- Rh(111) in contact with MgF₂(110) (rutile structure): r²SCAN+rVV10 (remark: this method failed a lab check: a work of adhesion's change between two substrates) work of separation 0.640 J/m², work of adhesion (at most twice the metal's surface energy) 0.644 J/m², contact angle 139 degrees
- Sb(0001)/NbRh₃(110): r²SCAN+rVV10 work of separation 3.58 J/m², shortest distance across 2.61 Å, contact potential 0.349 eV
- Im-3m Fe(110) on P4/mmm CoPt(101): r²SCAN+rVV10 work of separation 5.11 J/m², shortest distance across 2.43 Å, contact potential 0.000924 eV
- FeP₂(010)/trigonal SiO₂(011̄1), coincidence cell 3: r²SCAN+rVV10 work of separation 0.737 J/m², shortest distance across 1.61 Å, interface dipole -0.244 eV